Calculated properties

According to GW (G0W0@r²SCAN), KMg4Sb3 in R-3m ((0001) biaxial strain, ε∥ = +3%, ε⊥ = 0) has a calculated band gap of 1.51 eV.
According to r²SCAN+rVV10, L12 TaRh3 in Pm-3m (-1.2% uniaxial strain parallel to [001]) has a calculated band gap of 0.00 eV.
At the GGA-PBEsol level, CaZn2As2 in P-3m1 (on the lattice of CaCd2As2) shows a calculated band gap of 0.00 eV.
According to GGA-PBEsol, Mg2MnHf3Ir6 in Immm has a calculated band gap of 0.00 eV.